First-principles data

PET-OMat-S (machine-learned potential) gives the (11-20) surface of YbAl2Si2 (P-3m1) (16.5 Å film) a surface energy of 0.99 J/m².